DFT results

1. monoclinic C₉H₄Ag₂N₂O₃ [C2/c]: r2SCAN+rVV10 C–H nearest-neighbor distance 1.08 Å, C–N nearest-neighbor distance 1.16 Å, O–N nearest-neighbor distance 1.23 Å, smallest carbon–carbon separation d_min 1.24 Å, Ag–C nearest-neighbor distance 2.11 Å
2. trigonal Zn₂YbP₂ [P-3m1]: DFT (r2SCAN) interband imaginary permittivity ε″ at 3 eV 10, interband imaginary permittivity ε″ at 5 eV 15